Simulation summary

rev-vdW-DF2 predicts that CH3C(CH2)(CH3)N adsorbed on Mo(321) has a shortest bond from adsorbate C to surface Mo of 2.26 Å, a shortest bond from adsorbate H to surface Mo of 2.07 Å, a shortest bond from adsorbate N to surface Mo of 2.09 Å, a C-H bond length within the adsorbate of 1.14 Å, a longest C-C bond length within the adsorbate of 1.56 Å and a C-N bond length within the adsorbate of 1.50 Å.